First-principles data

HSE06 run on KCoNpN3 [P-1, No. 2] finished: calculated least direct gap = 0.68 eV
r2SCAN+rVV10 run on Cs3BS3 [P21/c, No. 14] finished: gap slope with pressure = -21.6 meV/GPa, calculated gap slope with log volume = 0.35 eV, calculated least direct gap slope with log volume = 0.11 eV, hydrostatic bulk modulus = 16.3 GPa
r2SCAN+rVV10 run on Ca2TeS [R-3m] finished: mean Bader charge (Ca) = 1.49 e, mean Bader charge (Te) = -1.44 e, mean Bader charge (S) = -1.55 e
r2SCAN run on NpSbS [P4/nmm, No. 129] finished: nearest neighbours (Np–S) = 2.83 Å, nearest neighbours (Sb–Sb) = 2.91 Å